{"formula": "monoclinic Na2Cu2TeO6", "sg": "C2/m, #12", "case": "vanadium dopant on a Te site, site fraction 1/4", "xc": "DFT-r2SCAN", "net magnetic moment of the simulation cell (spin only) [μ_B]": 1, "maximum local spin moment [μ_B]": 0.646}
{"formula": "trigonal InAl2P2As", "sg": "P3m1, #156", "case": "Pb(In) defect, site fraction 1/4", "xc": "DFT-PBEsol", "remark": "doubtful: the moment doesn't fit the electron count, so bands are partly filled on this k-mesh", "net magnetic moment of the simulation cell (spin only) [μ_B]": 0.557, "maximum local spin moment [μ_B]": 0.069}
{"formula": "monoclinic GeSiO4", "sg": "P21/c, #14", "case": "neutral V(Si) defect, cell size N_atoms = 36", "xc": "DFT-r2SCAN", "net magnetic moment of the simulation cell (spin only) [μ_B]": 3.928, "maximum local spin moment [μ_B]": 0.488}
{"formula": "YCdInO4", "sg": "R3m", "case": "neutral In vacancy, 28-atom cell", "xc": "DFT (LDA)", "remark": "doubtful", "net magnetic moment of the simulation cell (spin only) [μ_B]": 3}
{"formula": "SrMgSe2", "sg": "R-3m", "case": "Br substituting for Se, under -1.5% of biaxial strain in the (0001) plane ({111} on the underlying cubic axes), 25% Br", "xc": "r2SCAN+D3(BJ)", "net magnetic moment of the simulation cell (spin only) [μ_B]": 0.982, "maximum local spin moment [μ_B]": 0.131}
{"formula": "BaTiO3", "sg": "Amm2", "case": "V substituting for Ti, 1 in 6", "xc": "DFT-PBE", "net magnetic moment of the simulation cell (spin only) [μ_B]": 1, "maximum local spin moment [μ_B]": 0.888}
{"formula": "hexagonal Ge3Si3N8", "sg": "P-6, #174", "case": "Al(Si) defect, site fraction 1/6", "xc": "DFT-r2SCAN", "remark": "doubtful: the moment doesn't fit the electron count, so bands are partly filled on this k-mesh", "net magnetic moment of the simulation cell (spin only) [μ_B]": 0.519, "maximum local spin moment [μ_B]": 0.133}
{"formula": "L11 NiCu", "case": "neutral H(i) defect, cell size N_atoms = 32", "xc": "DFT-r2SCAN", "remark": "doubtful: two programs disagree under PBEsol", "net magnetic moment of the simulation cell (spin only) [μ_B]": 4.153}
{"formula": "cubic SrH2", "sg": "Fm-3m, #225", "case": "neutral V(H) defect, cell size N_atoms = 24", "xc": "TPSS", "remark": "doubtful: the moment doesn't fit the electron count, so bands are partly filled on this k-mesh", "net magnetic moment of the simulation cell (spin only) [μ_B]": 0.778, "maximum local spin moment [μ_B]": 0.011}
{"formula": "Mn2SSe", "sg": "R-3m", "case": "neutral Se-on-Mn antisite, 28-atom cell", "xc": "LAK", "remark": "doubtful: the moment doesn't fit the electron count, so bands are partly filled on this k-mesh", "net magnetic moment of the simulation cell (spin only) [μ_B]": 1.179, "maximum local spin moment [μ_B]": 4.268}
{"formula": "sillimanite (Al2SiO5)", "case": "Cd(Al) defect (6-fold site), site fraction 1/8", "xc": "DFT-r2SCAN", "net magnetic moment of the simulation cell (spin only) [μ_B]": 1, "maximum local spin moment [μ_B]": 0.206}
{"formula": "HfTi3O8", "sg": "Cm", "case": "N substituting for O (site 1 of 8), 1 in 24", "xc": "DFT-PBEsol", "net magnetic moment of the simulation cell (spin only) [μ_B]": 1, "maximum local spin moment [μ_B]": 0.457}
{"formula": "MoSi2-type FeAl2", "sg": "I4/mmm, #139", "case": "Ag(Fe) defect, x_Ag = 20%", "xc": "DFT-r2SCAN", "net magnetic moment of the simulation cell (spin only) [μ_B]": 3, "maximum local spin moment [μ_B]": 1.041}
{"formula": "Y2InN3", "sg": "I4/mmm", "case": "neutral Li interstitial, 30-atom cell", "xc": "DFT-PBEsol", "remark": "doubtful: the moment doesn't fit the electron count, so bands are partly filled on this k-mesh", "net magnetic moment of the simulation cell (spin only) [μ_B]": 0.592, "maximum local spin moment [μ_B]": 0.037}
{"formula": "trigonal MoCrS2Se2", "sg": "P3m1, #156", "case": "neutral V(Cr) defect, cell size N_atoms = 24", "xc": "rev-vdW-DF2", "remark": "doubtful: the moment doesn't fit the electron count, so bands are partly filled on this k-mesh", "net magnetic moment of the simulation cell (spin only) [μ_B]": 1.876, "maximum local spin moment [μ_B]": 0.745}
{"formula": "monoclinic Ga3Te2Se", "sg": "C2/m, #12", "case": "Cd(Ga) defect (next to 1 Ga, 2 Se and 1 Te), site fraction 1/18", "xc": "DFT-HSE06", "net magnetic moment of the simulation cell (spin only) [μ_B]": 1, "maximum local spin moment [μ_B]": 0.174}
{"formula": "delafossite CuRhO2", "sg": "R-3m", "case": "Pd substituting for Rh, 1 in 7", "xc": "DFT-PBEsol", "remark": "doubtful: the moment doesn't fit the electron count, so bands are partly filled on this k-mesh", "net magnetic moment of the simulation cell (spin only) [μ_B]": 0.554, "maximum local spin moment [μ_B]": 0.285}
{"formula": "monoclinic In4GaP3As2", "sg": "Cm, #8", "case": "neutral Ga(P) defect (site 2 of 3), cell size N_atoms = 30", "xc": "PBEsol+D3(BJ)", "remark": "doubtful: the moment doesn't fit the electron count, so bands are partly filled on this k-mesh", "net magnetic moment of the simulation cell (spin only) [μ_B]": 0.872, "maximum local spin moment [μ_B]": 0.237}
{"formula": "rhombohedral Li5NCl2", "sg": "R-3m, #166", "case": "O(N) defect, site fraction 1/4", "xc": "DFT-r2SCAN", "remark": "doubtful", "net magnetic moment of the simulation cell (spin only) [μ_B]": 0.481, "maximum local spin moment [μ_B]": 0.011}
{"formula": "AsI3", "case": "Cd(As) defect in a sheet, site fraction 1/8", "xc": "DFT-PBEsol", "remark": "doubtful: the moment doesn't fit the electron count, so bands are partly filled on this k-mesh", "net magnetic moment of the simulation cell (spin only) [μ_B]": 0.637, "maximum local spin moment [μ_B]": 0.021}
{"formula": "SnSi2O6", "sg": "C2", "case": "Al substituting for Sn, 1 in 4", "xc": "DFT (LDA)", "remark": "doubtful", "net magnetic moment of the simulation cell (spin only) [μ_B]": 0.000, "maximum local spin moment [μ_B]": 0.000}
{"formula": "beta-InGaO3", "case": "Zn(Ga) defect, x_Zn = 25%", "xc": "PBEsol+D3(BJ)+U", "net magnetic moment of the simulation cell (spin only) [μ_B]": 1, "maximum local spin moment [μ_B]": 0.196}
{"formula": "monoclinic Hf2Sn2S3Se5", "sg": "Pm, #6", "case": "neutral V(Se) defect (site 4 of 5), cell size N_atoms = 24", "xc": "DFT (LDA)", "remark": "doubtful", "net magnetic moment of the simulation cell (spin only) [μ_B]": 0.200, "maximum local spin moment [μ_B]": 0.025}
{"formula": "perovskite KNiF3", "sg": "Pm-3m, #221", "case": "neutral V(Ni) defect, cell size N_atoms = 40", "xc": "DFT-PBE", "remark": "doubtful", "net magnetic moment of the simulation cell (spin only) [μ_B]": 0.114, "maximum local spin moment [μ_B]": 1.604}